Computed values

| Compound | Symmetry | Theory | Result |
|---|---|---|---|
| orthorhombic GaBa₂Ge | Amm2 | DFT-r2SCAN | Ge 4s electron count per atom (filled states) 1.6; centroid of the occupied Ge 4s PDOS (EF = 0) -7.78 eV; Ge 4p electron count per atom (filled states) 3.7; centroid of the occupied Ge 4p PDOS (EF = 0) -1.61 eV |
| monoclinic Rb₃CmAt₆ | C2 | r2SCAN+rVV10 | At 6p electron count per atom (filled states) 5.5; occupied At 6p band center relative to the valence band maximum -0.94 eV |
| tetragonal AlCa₂SrO | P4/mmm | DFT-r2SCAN | Al 3p electron count per atom (filled states) 3.5; centroid of the occupied Al 3p PDOS (EF = 0) -0.82 eV; O 2p electron count per atom (filled states) 5.4; centroid of the occupied O 2p PDOS (EF = 0) -4.36 eV |
| epsilon-Ag2V4O11 | C2/m | DFT-r2SCAN | Ag 4d electron count per atom (filled states) 9.8; occupied Ag 4d band center relative to the valence band maximum -1.45 eV; V 3d electron count per atom (filled states) 2.9; occupied V 3d band center relative to the valence band maximum -4.21 eV; O 2p electron count per atom (filled states) 4.8; occupied O 2p band center relative to the valence band maximum -3.43 eV |
| monoclinic Ni₁₉Tb₃B₁₀ | C2/m | DFT-r2SCAN | Tb 5d electron count per atom (filled states) 2.3; centroid of the occupied Tb 5d PDOS (EF = 0) -3.53 eV; Ni 3d electron count per atom (filled states) 8.8; centroid of the occupied Ni 3d PDOS (EF = 0) -2.45 eV; B 2p electron count per atom (filled states) 2.8; centroid of the occupied B 2p PDOS (EF = 0) -4.62 eV |
| rhombohedral GaY₈P₃Te₄ | R3̄m | r2SCAN+rVV10 | Y 4d electron count per atom (filled states) 2.0; Ga 4s electron count per atom (filled states) 1.2; centroid of the occupied Ga 4s PDOS (EF = 0) -6.08 eV; Ga 4p electron count per atom (filled states) 2.6; centroid of the occupied Ga 4p PDOS (EF = 0) -1.13 eV; P 3p electron count per atom (filled states) 4.0 |
| triclinic C₁₄H₁₉NO₄ | P1̄ | r2SCAN+rVV10 | C 2p electron count per atom (filled states) 2.8; occupied C 2p band center relative to the valence band maximum -5.18 eV; H 1s electron count per atom (filled states) 0.7; occupied H 1s band center relative to the valence band maximum -5.43 eV; O 2p electron count per atom (filled states) 4.3; occupied O 2p band center relative to the valence band maximum -4.09 eV |
| monoclinic PaY₂Rb₃S₆ | C2/m | r2SCAN+rVV10 | Rb 4p electron count per atom (filled states) 6.0; centroid of the occupied Rb 4p PDOS (EF = 0) -12.93 eV; Y 4d electron count per atom (filled states) 1.8; Pa 6d electron count per atom (filled states) 2.4; Pa 5f electron count per atom (filled states) 1.8; centroid of the occupied Pa 5f PDOS (EF = 0) -1.72 eV |
| γ′-AlCo₃ | - | DFT-r2SCAN | Co 3d electron count per atom (filled states) 7.8; centroid of the occupied Co 3d PDOS (EF = 0) -2.72 eV; Al 3p electron count per atom (filled states) 2.5; centroid of the occupied Al 3p PDOS (EF = 0) -4.43 eV |
| tetragonal VAg₂LiO₄ | I4̄ | DFT-r2SCAN | Ag 4d electron count per atom (filled states) 9.9; occupied Ag 4d band center relative to the valence band maximum -1.86 eV; V 3d electron count per atom (filled states) 3.0; occupied V 3d band center relative to the valence band maximum -3.94 eV; O 2p electron count per atom (filled states) 4.9; occupied O 2p band center relative to the valence band maximum -3.19 eV |
| cubic CoFeTaHf | F4̄3m | DFT-r2SCAN | Hf 5d electron count per atom (filled states) 3.2; centroid of the occupied Hf 5d PDOS (EF = 0) -2.74 eV; Ta 5d electron count per atom (filled states) 4.0; centroid of the occupied Ta 5d PDOS (EF = 0) -2.67 eV; Fe 3d electron count per atom (filled states) 6.9; centroid of the occupied Fe 3d PDOS (EF = 0) -1.96 eV |
| monoclinic Ga₃V₄Ti₂C₃ | C2/c | DFT-r2SCAN | Ti 3d electron count per atom (filled states) 2.9; centroid of the occupied Ti 3d PDOS (EF = 0) -2.63 eV; V 3d electron count per atom (filled states) 3.9; centroid of the occupied V 3d PDOS (EF = 0) -2.63 eV; Ga 4s electron count per atom (filled states) 1.2; centroid of the occupied Ga 4s PDOS (EF = 0) -6.53 eV |
| LaZrIr2Zn | I-4m2 | DFT-r2SCAN | Ir 5d electron count per atom (filled states) 8.1; centroid of the occupied Ir 5d PDOS (EF = 0) -2.72 eV; Zn 3d electron count per atom (filled states) 9.9; centroid of the occupied Zn 3d PDOS (EF = 0) -7.12 eV |
| orthorhombic GaNiSc | Pnma | DFT-r2SCAN | Sc 3d electron count per atom (filled states) 1.8; centroid of the occupied Sc 3d PDOS (EF = 0) -2.05 eV; Ni 3d electron count per atom (filled states) 8.9; centroid of the occupied Ni 3d PDOS (EF = 0) -2.04 eV; Ga 4s electron count per atom (filled states) 1.3; centroid of the occupied Ga 4s PDOS (EF = 0) -6.84 eV |
| orthorhombic AlSr₃P₃ | Cmce | r2SCAN+rVV10 | Al 3p electron count per atom (filled states) 2.0; P 3p electron count per atom (filled states) 4.6; occupied P 3p band center relative to the valence band maximum -1.37 eV |
| hexagonal cobalt(II) oxide | - | r2SCAN+U | Co 3d electron count per atom (filled states) 7.2; occupied Co 3d band center relative to the valence band maximum -2.99 eV; O 2p electron count per atom (filled states) 5.3; occupied O 2p band center relative to the valence band maximum -3.99 eV |
| cubic RuTeSe | P2₁3 | DFT-r2SCAN | Se 4p electron count per atom (filled states) 4.3; occupied Se 4p band center relative to the valence band maximum -3.60 eV |
| orthorhombic Y₂LaSb₃ | Immm | r2SCAN+rVV10 | Sb 5p electron count per atom (filled states) 3.9; centroid of the occupied Sb 5p PDOS (EF = 0) -2.03 eV |
| rhombohedral Cr₄MgCu₂S₈ | R3̄m | DFT-r2SCAN | Cu 3d electron count per atom (filled states) 9.7; occupied Cu 3d band center relative to the valence band maximum -2.05 eV; Cr 3d electron count per atom (filled states) 4.7; occupied Cr 3d band center relative to the valence band maximum -2.54 eV; S 3p electron count per atom (filled states) 4.8; occupied S 3p band center relative to the valence band maximum -3.65 eV |
| monoclinic C₁₈H₁₀Cd₂N₄O₁₂ | C2/m | r2SCAN+rVV10 | Cd 4d electron count per atom (filled states) 10; occupied Cd 4d band center relative to the valence band maximum -6.78 eV; C 2p electron count per atom (filled states) 2.4; occupied C 2p band center relative to the valence band maximum -6.16 eV; O 2p electron count per atom (filled states) 4.7; occupied O 2p band center relative to the valence band maximum -4.18 eV |
| orthorhombic Ga₂InLa₆ | Immm | DFT-r2SCAN | La 5d electron count per atom (filled states) 2.1; centroid of the occupied La 5d PDOS (EF = 0) -1.15 eV; La 4f electron count per atom (filled states) 0.1; centroid of the occupied La 4f PDOS (EF = 0) -0.76 eV; In 5s electron count per atom (filled states) 1.2; centroid of the occupied In 5s PDOS (EF = 0) -5.24 eV |
| tetragonal Ti₄GeBi₂ | I4/mcm | DFT-r2SCAN | Bi 6s electron count per atom (filled states) 1.7; centroid of the occupied Bi 6s PDOS (EF = 0) -11.31 eV; Bi 6p electron count per atom (filled states) 3.7; centroid of the occupied Bi 6p PDOS (EF = 0) -3.01 eV |
| triclinic C₂₃H₂₉O₄P | P1 | r2SCAN+rVV10 | C 2p electron count per atom (filled states) 2.9; occupied C 2p band center relative to the valence band maximum -3.89 eV; H 1s electron count per atom (filled states) 0.7; occupied H 1s band center relative to the valence band maximum -4.72 eV; P 3p electron count per atom (filled states) 1.6; occupied P 3p band center relative to the valence band maximum -5.00 eV |
| monoclinic ZnPb₂O₂Br₂ | C2/m | r2SCAN+rVV10 | Pb 6s electron count per atom (filled states) 1.8; occupied Pb 6s band center relative to the valence band maximum -6.05 eV; Pb 6p electron count per atom (filled states) 1.1; occupied Pb 6p band center relative to the valence band maximum -2.93 eV; Zn 3d electron count per atom (filled states) 9.9; occupied Zn 3d band center relative to the valence band maximum -5.76 eV |
| Y4ZnInO | Cmcm | DFT-r2SCAN | In 5p electron count per atom (filled states) 2.7; centroid of the occupied In 5p PDOS (EF = 0) -1.42 eV; O 2p electron count per atom (filled states) 4.9; centroid of the occupied O 2p PDOS (EF = 0) -5.91 eV |
| cubic CuPtZrMg | F4̄3m | DFT-r2SCAN | Zr 4d electron count per atom (filled states) 3.3; centroid of the occupied Zr 4d PDOS (EF = 0) -2.59 eV; Pt 5d electron count per atom (filled states) 9.0; centroid of the occupied Pt 5d PDOS (EF = 0) -3.82 eV; Cu 3d electron count per atom (filled states) 9.7; centroid of the occupied Cu 3d PDOS (EF = 0) -3.14 eV |
| La2TaIr4Si3 | P-4m2 | DFT-r2SCAN | Ir 5d electron count per atom (filled states) 8.0; centroid of the occupied Ir 5d PDOS (EF = 0) -3.45 eV; Si 3p electron count per atom (filled states) 2.8; centroid of the occupied Si 3p PDOS (EF = 0) -4.07 eV |
| cubic Nb₂TaZr | Fm3̄m | DFT-r2SCAN | Zr 4d electron count per atom (filled states) 3.1; centroid of the occupied Zr 4d PDOS (EF = 0) -1.60 eV; Ta 5d electron count per atom (filled states) 3.9; centroid of the occupied Ta 5d PDOS (EF = 0) -1.52 eV; Nb 4d electron count per atom (filled states) 4.3; centroid of the occupied Nb 4d PDOS (EF = 0) -1.54 eV |
| tetragonal Ba₅Ge₂Sb | I4/mcm | DFT-r2SCAN | Sb 5s electron count per atom (filled states) 1.8; centroid of the occupied Sb 5s PDOS (EF = 0) -8.93 eV; Sb 5p electron count per atom (filled states) 4.9; centroid of the occupied Sb 5p PDOS (EF = 0) -2.18 eV |
| triclinic C₂₀H₂₀N₆O₈Zn | P1̄ | r2SCAN+rVV10 | N 2p electron count per atom (filled states) 3.6; occupied N 2p band center relative to the valence band maximum -3.71 eV; H 1s electron count per atom (filled states) 0.6; occupied H 1s band center relative to the valence band maximum -6.00 eV |
| C8H7N3O3 | Cc | r2SCAN+rVV10 | C 2p electron count per atom (filled states) 2.6; occupied C 2p band center relative to the valence band maximum -5.19 eV; H 1s electron count per atom (filled states) 0.7; occupied H 1s band center relative to the valence band maximum -6.29 eV; O 2p electron count per atom (filled states) 4.4; occupied O 2p band center relative to the valence band maximum -3.88 eV |
| Mg2MnVN4 | Pmn21 | DFT-r2SCAN | Mn 3d electron count per atom (filled states) 5.1; centroid of the occupied Mn 3d PDOS (EF = 0) -3.22 eV; V 3d electron count per atom (filled states) 3.2; centroid of the occupied V 3d PDOS (EF = 0) -3.86 eV; N 2p electron count per atom (filled states) 4.5; centroid of the occupied N 2p PDOS (EF = 0) -3.56 eV |